First-principles data

formula  symmetry  case  method  formation energy of a neutral C vacancy including the random phase approximation correction [eV]
Mo₃CrC₄  P6̄m2, hexagonal  neutral vacancy on the C sublattice (V_{C})  r2SCAN with the RPA's correction  1.50